First-principles data

Mg2Pd3Sb in P-3m1, #164 (+1.2% (0001) biaxial strain) was studied in DFT (PBEsol) (remark: doubtful), where its E_strained − E_unstrained equals 3.278 meV per atom.
Within PET-MAD-S 1.6+D3(BJ) (machine-learned potential), ScAlN2 in P4/mmm (+3.6% biaxial strain in the (001) plane) is found to have an E_strained − E_unstrained of 33.23 meV per atom and an average in-plane stress (tensile positive) of 13.72 GPa.